TiSi2GeO8 (P-1, no. 2) (pressurized to 12 GPa) was studied in DFT-PBEsol, where its hole mass (harmonic mean over directions) equals 1.406 m_e.